With LDA, we obtain for intermetallic LiNbPtCd (F4̄3m) (at the lattice parameters of LiNbPtZn) a calculated lowest direct bandgap of 0.888 eV.